{"formula": "Pb2LiCuS2F2", "sg": "P-4m2", "xc": "SevenNet-0 (machine-learned potential)", "G_VRH [GPa]": 20.26, "Young's modulus (Voigt–Reuss–Hill average) [GPa]": 54.15, "elastic stiffness c11 [GPa]": 88.70, "elastic stiffness c12 [GPa]": 38.89, "elastic stiffness c13 [GPa]": 42.63, "elastic stiffness c33 [GPa]": 72.63}
{"formula": "ordered ZnAs0.75P1.25", "sg": "P1", "xc": "PET-OMat-S+D3(BJ) (machine-learned potential)", "G_VRH [GPa]": 39.58, "Young's modulus (Voigt–Reuss–Hill average) [GPa]": 99.30, "polycrystalline Poisson's ratio ν (Hill average)": 0.255, "isotropic aggregate V_P [km s⁻¹]": 5.317, "S-wave velocity of the polycrystalline material [km s⁻¹]": 3.051, "Debye temperature from elastic constants [K]": 366.5}
{"formula": "Ca2PbO3", "sg": "P-3m1", "xc": "SevenNet-0+D3(BJ) (machine-learned potential)", "G_VRH [GPa]": 52.32, "Young's modulus (Voigt–Reuss–Hill average) [GPa]": 132.2, "elastic stiffness c11 [GPa]": 164.4, "elastic stiffness c12 [GPa]": 55.48, "elastic stiffness c13 [GPa]": 58.49, "elastic stiffness c33 [GPa]": 162.9}
{"formula": "Fe3Co2Al3", "sg": "R3m", "xc": "MACE-MPA-0 (machine-learned potential)", "G_VRH [GPa]": 102.4, "Young's modulus (Voigt–Reuss–Hill average) [GPa]": 258.1, "elastic stiffness c11 [GPa]": 341.6, "elastic stiffness c12 [GPa]": 112.7, "elastic stiffness c13 [GPa]": 86.90, "elastic stiffness c33 [GPa]": 358.0}